Simulation summary

compound	symmetry	theory	result
FePd8Al2	C2/m	r2SCAN meta-GGA	saturation magnetisation μ_0M_s 0.28 T; spin polarization at EF -30 %
BaMnNiAs2	I-4m2	r2SCAN meta-GGA	saturation magnetisation μ_0M_s 0.33 T; spin polarization at EF 99 %
CuMnNp2O8	Cmmm	r2SCAN meta-GGA	saturation magnetisation μ_0M_s 0.48 T; spin polarization at EF 100 %
AgCrZrS4	P21/m	r2SCAN meta-GGA	saturation magnetisation μ_0M_s 0.24 T; spin polarization at EF 43 %
CoCuSb	P4/nmm	r2SCAN meta-GGA	saturation magnetisation μ_0M_s 0.35 T; spin polarization at EF 1 %
TaVPt6	P4/mmm	r2SCAN meta-GGA	saturation magnetisation μ_0M_s 0.20 T; spin polarization at EF 70 %
Cr3O5	C2/c	r2SCAN+U	saturation magnetisation μ_0M_s 1.18 T; spin polarization at EF 100 %
CaBi7Ti6O24	P1	r2SCAN meta-GGA	saturation magnetisation μ_0M_s 0.024 T
KPuV2O8	C2/m	r2SCAN+U	saturation magnetisation μ_0M_s 0.17 T
RbPtOsO6	Imma	r2SCAN meta-GGA	saturation magnetisation μ_0M_s 0.045 T; spin polarization at EF -18 %
Fe5Pt3	Cmmm	r2SCAN meta-GGA	saturation magnetisation μ_0M_s 1.77 T; spin polarization at EF -54 %
PdPt7	Fm-3m	r2SCAN meta-GGA	saturation magnetisation μ_0M_s 0.15 T; spin polarization at EF 0.0 %
CsNp2Cl6	C2/m	r2SCAN+rVV10	saturation magnetisation μ_0M_s 0.31 T
V2NiPd6	Fmmm	r2SCAN meta-GGA	saturation magnetisation μ_0M_s 0.25 T; spin polarization at EF 52 %
Ca5CoO6	C2/m	r2SCAN+U	saturation magnetisation μ_0M_s 0.22 T
Ba3FeS5	Pnma	r2SCAN+rVV10	saturation magnetisation μ_0M_s 0.19 T; spin polarization at EF 100 %
Ba3Ni2NpO9	P-3m1	r2SCAN+U	saturation magnetisation μ_0M_s 0.17 T; spin polarization at EF 100 %
Y2Fe9Al8	R-3m	r2SCAN meta-GGA	saturation magnetisation μ_0M_s 0.76 T; spin polarization at EF 7 %
Sc5Ge2Sb	I4/mcm	r2SCAN meta-GGA	saturation magnetisation μ_0M_s 0.14 T; spin polarization at EF 65 %
CsMnCrF6	P312	r2SCAN+U	saturation magnetisation μ_0M_s 0.56 T
Cu2Cl3	Cc	r2SCAN meta-GGA	saturation magnetisation μ_0M_s 0.11 T; spin polarization at EF -96 %
Ac3FeO6	Cmc21	r2SCAN+U	saturation magnetisation μ_0M_s 0.33 T
VH2Cl6	C2	r2SCAN+U+rVV10	saturation magnetisation μ_0M_s 0.055 T
Pa2H2Te3	Immm	r2SCAN meta-GGA	saturation magnetisation μ_0M_s 0.15 T; spin polarization at EF 100 %
Rb3La2NpSe6	C2/m	r2SCAN+rVV10	saturation magnetisation μ_0M_s 0.12 T
KFe3Cl8	C2/m	r2SCAN+U+rVV10	saturation magnetisation μ_0M_s 0.19 T; spin polarization at EF -100 %
VCr3Pt12	P4/mmm	r2SCAN meta-GGA	saturation magnetisation μ_0M_s 0.50 T; spin polarization at EF 51 %
PuTiCl6	C2/m	r2SCAN+U+rVV10	saturation magnetisation μ_0M_s 0.33 T
YbCd4O(BO3)3	Cm	r2SCAN meta-GGA	saturation magnetisation μ_0M_s 0.055 T
ZrCo2GaAl4	I4/mmm	r2SCAN meta-GGA	saturation magnetisation μ_0M_s 0.045 T; spin polarization at EF 19 %
FePd2	P-3m1	r2SCAN meta-GGA	saturation magnetisation μ_0M_s 1.04 T; spin polarization at EF -62 %
FeCoNi3	Cmcm	r2SCAN meta-GGA	saturation magnetisation μ_0M_s 1.49 T; spin polarization at EF -56 %